Calculated properties

DFT-PBE run on ZrNb2O6 (space group P42/mnm) finished: density = 5.56 g cm⁻³, decomposition energy (negative if stable) = 86 meV per atom, cohesive energy Ec = 7.08 eV atom⁻¹, density of states at the Fermi energy = 0.09 per eV per atom
DFT-r2SCAN run on orthorhombic NaCaMn₂O₅ (space group Pmc2₁) finished: density = 4.16 g cm⁻³, cohesive energy Ec = 4.90 eV atom⁻¹
BEEF-vdW run on antiperovskite La₃SnC finished: density = 6.36 g cm⁻³, density of states at the Fermi energy = 0.54 per eV per atom
DFT-PBE run on monoclinic NaCaMoN₃ (space group Cc) finished: density = 3.40 g cm⁻³, decomposition energy (negative if stable) = -20 meV per atom, cohesive energy Ec = 4.89 eV atom⁻¹
DFT-r2SCAN run on LuScPt2In (space group Imm2) finished: density = 11.95 g cm⁻³, decomposition energy (negative if stable) = 96 meV per atom, cohesive energy Ec = 5.51 eV atom⁻¹, density of states at the Fermi energy = 0.45 per eV per atom
DFT-PBE run on tetragonal UPSe (space group P4/nmm) finished: density = 9.20 g cm⁻³, decomposition energy (negative if stable) = 29 meV per atom, cohesive energy Ec = 5.12 eV atom⁻¹, density of states at the Fermi energy = 2.05 per eV per atom
r2SCAN+rVV10 run on orthorhombic BaHfTe₂Se (space group Pnma) finished: density = 6.81 g cm⁻³, cohesive energy Ec = 4.92 eV atom⁻¹
DFT-HSE06 run on orthorhombic LiSr₂PdH₅ (space group Pmmm) finished: density = 4.33 g cm⁻³
DFT-PBE run on InAs (space group Pm-3m) finished: density = 6.88 g cm⁻³, decomposition energy (negative if stable) = 428 meV per atom, cohesive energy Ec = 2.46 eV atom⁻¹, density of states at the Fermi energy = 0.58 per eV per atom [expt.: InAs (F-43m): density 5.66 g/cm³ (300 K), cohesive energy 2.82 eV per atom (enthalpy of atomisation)]
DFT-HSE06 run on orthorhombic LiYGe (space group Pnma), without spin polarization finished: density = 4.67 g cm⁻³
r2SCAN+rVV10 run on monoclinic ThCBr (space group C2/m) finished: density = 7.63 g cm⁻³, decomposition energy (negative if stable) = -85 meV per atom, cohesive energy Ec = 6.44 eV atom⁻¹, density of states at the Fermi energy = 0.38 per eV per atom
r2SCAN+rVV10 run on tetragonal LaNbO₄ (space group I4₁/amd) finished: density = 5.00 g cm⁻³, decomposition energy (negative if stable) = 101 meV per atom, cohesive energy Ec = 7.10 eV atom⁻¹ [expt.: LaNbO4 (monoclinic, C2/c): density 5.906 g/cm³ (powder, X-ray density, XRD unit cell)]
DFT-r2SCAN run on Ba2La2Th2O9 (space group C2/m) finished: density = 7.35 g cm⁻³, decomposition energy (negative if stable) = 92 meV per atom, cohesive energy Ec = 6.85 eV atom⁻¹
r2SCAN+U run on triclinic BeV₂O₆ (space group P-1) finished: density = 1.80 g cm⁻³, decomposition energy (negative if stable) = 12 meV per atom
r2SCAN+U run on hexagonal CuCrO₂ (space group P6₃/mmc) finished: density = 5.62 g cm⁻³, decomposition energy (negative if stable) = -52 meV per atom
DFT-r2SCAN run on hexagonal CoPdAs (space group P-62m) finished: density = 9.94 g cm⁻³, decomposition energy (negative if stable) = 85 meV per atom, cohesive energy Ec = 4.09 eV atom⁻¹, density of states at the Fermi energy = 0.30 per eV per atom
DFT-r2SCAN run on orthorhombic Cs₂CaThO₄ (space group Pnnm) finished: density = 6.29 g cm⁻³, decomposition energy (negative if stable) = 22 meV per atom, cohesive energy Ec = 5.40 eV atom⁻¹
DFT-r2SCAN run on LaRu3Si2 (space group P6/mmm) finished: density = 8.27 g cm⁻³, decomposition energy (negative if stable) = 94 meV per atom, cohesive energy Ec = 6.05 eV atom⁻¹, density of states at the Fermi energy = 0.26 per eV per atom
DFT-PBE run on orthorhombic La₂CuScS₅ (space group Cmc2₁), without spin polarization finished: density = 4.75 g cm⁻³, cohesive energy Ec = 5.31 eV atom⁻¹
DFT-r2SCAN run on tetragonal Li₂PdGeO₄ (space group P4/nmm), without spin polarization finished: density = 4.33 g cm⁻³, cohesive energy Ec = 4.42 eV atom⁻¹
DFT-r2SCAN run on triclinic MgS₂O₇ (space group P-1) finished: density = 2.50 g cm⁻³, decomposition energy (negative if stable) = 8 meV per atom, cohesive energy Ec = 4.53 eV atom⁻¹
DFT-r2SCAN run on monoclinic CrNi₃B₄ (space group Pm) finished: density = 7.03 g cm⁻³, decomposition energy (negative if stable) = 31 meV per atom, cohesive energy Ec = 5.56 eV atom⁻¹, density of states at the Fermi energy = 0.37 per eV per atom
DFT-PBE run on Mn3IrSi (space group P213) finished: density = 9.70 g cm⁻³, decomposition energy (negative if stable) = 73 meV per atom, cohesive energy Ec = 5.00 eV atom⁻¹, density of states at the Fermi energy = 0.81 per eV per atom
DFT-r2SCAN run on CoCr₂O₄ spinel finished: density = 5.24 g cm⁻³, decomposition energy (negative if stable) = -42 meV per atom, cohesive energy Ec = 5.42 eV atom⁻¹ [expt.: density 5.14 g/cm³ (cubic)]
r2SCAN+rVV10 run on perovskite NaSbO3 (space group Pnma) finished: density = 5.72 g cm⁻³, decomposition energy (negative if stable) = 35 meV per atom, cohesive energy Ec = 4.30 eV atom⁻¹ [expt.: NaSbO3 (brizziite, R-3): density 4.82 g/cm³ (specific gravity)]
DFT-PBE run on monoclinic Cs₅Ag₂F₈ (space group C2/m) finished: density = 4.06 g cm⁻³, decomposition energy (negative if stable) = 48 meV per atom, cohesive energy Ec = 3.32 eV atom⁻¹
r2SCAN+rVV10 run on monoclinic CsBiSe₂ (space group C2/c) finished: density = 5.12 g cm⁻³, decomposition energy (negative if stable) = 81 meV per atom, cohesive energy Ec = 3.03 eV atom⁻¹
DFT-r2SCAN run on cubic CaPd₃O₄ (space group Pm-3n) finished: density = 7.35 g cm⁻³, decomposition energy (negative if stable) = -104 meV per atom, cohesive energy Ec = 4.57 eV atom⁻¹, density of states at the Fermi energy = 0.13 per eV per atom
r2SCAN+rVV10 run on rhombohedral TlBiSe₂ (space group R-3m) finished: density = 7.91 g cm⁻³, decomposition energy (negative if stable) = 85 meV per atom, cohesive energy Ec = 3.00 eV atom⁻¹
DFT-r2SCAN run on monoclinic Ba₂LuBeO₃(BO₃) (space group Cm) finished: density = 6.20 g cm⁻³, decomposition energy (negative if stable) = 5 meV per atom, cohesive energy Ec = 6.41 eV atom⁻¹
DFT-r2SCAN run on tetragonal PaBeGe (space group I4₁md) finished: density = 9.68 g cm⁻³, decomposition energy (negative if stable) = 48 meV per atom, cohesive energy Ec = 5.11 eV atom⁻¹, density of states at the Fermi energy = 1.14 per eV per atom
DFT-PBE run on B2 LiHg finished: density = 9.25 g cm⁻³, decomposition energy (negative if stable) = -107 meV per atom, cohesive energy Ec = 1.28 eV atom⁻¹, density of states at the Fermi energy = 0.32 per eV per atom